First-principles data

According to DFT-HSE06, V_O with added H near the a-HfO2/a-SiO2 interface (1.5 Å into the amorphous SiO2 from interface 1) (remark: one site in one model; this method missed its lab check) has a 177Hf isotropic hyperfine interaction at the main spin-bearing atom, charge state 0 of 367.0 MHz.